{"compound": "wurtzite-type Al0.67Sc0.33N(0001) capacitor with Ti-terminated TiN(111) electrodes at zero bias", "system": "8 cation planes thick, ordered alloy with zigzag chains of the rarer cation, rock-salt TiN strained to fit the film, abrupt single-domain model, with 1 N removed and 1 O added for each outermost cation at its top interface, polarized toward the top interface", "method": "r²SCAN+rVV10", "remark": "not checked against measurements; the electrode is strained by up to 5.6%", "relative change in out-of-plane lattice spacing from bulk to film center at the same in-plane lattice [%]": -0.3}
{"compound": "wurtzite-type ZnO(0001) layer contacted on both sides by grounded RhAl(110) electrodes", "system": "8 cation layers thick, CsCl-type RhAl strained to match the film, abrupt interfaces, single domain", "method": "r²SCAN+rVV10", "remark": "not checked against measurements; the electrode is strained by up to 6.0%", "relative change in out-of-plane lattice spacing from bulk to film center at the same in-plane lattice [%]": 0.2}
{"compound": "a shorted capacitor of tetragonal (P4mm) PbTiO3 (001) between O-ended IrO2(110) electrodes", "system": "11 cation planes thick, ending in TiO2, rutile IrO2 strained to fit the film, abrupt single-domain model", "method": "r²SCAN+rVV10", "remark": "not checked against measurements; an electrode reconstructed", "relative change in out-of-plane lattice spacing from bulk to film center at the same in-plane lattice [%]": -1.6}